ZrCp(NMe2)3 adsorbed on bare monoclinic HfO2(001), coverage 0.95 × 10¹⁴ cm⁻², molecular state by r²SCAN+rVV10 (remark: partly dissociated, with a bond stretched by over 18%; the surface is metastable, as it has a lower form; a bond of the surface opens) → slab deformation energy 1.80 eV, adsorbate deformation energy 3.44 eV, interaction energy between the distorted adsorbate and distorted surface -9.50 eV, non-local van der Waals contribution to the adsorption energy -1.19 eV